Computed values

r2SCAN+rVV10 predicts that Se5 Sr2 Te1 (P2_12_12) has an electron mass parallel to the c-axis of 0.19 m₀, a b-axis electron effective mass of 0.84 m₀ and an electron effective mass along [100] of 3.8 m₀.